Calculations on the V_{S} (q = 0) defect (next to 2 Mo and 1 W) in a sheet of W2MoS6 (27 atoms/cell) with DFT (PBE) yield an ionization energy of 5.7 eV. In experiments on AlAs (F-43m), the ionisation energy is 6 eV. Calculations on the AlAs(110) surface (slab thickness = 10.1 Å) with vdW-DF-C09 yield an ionization energy of 5.3 eV.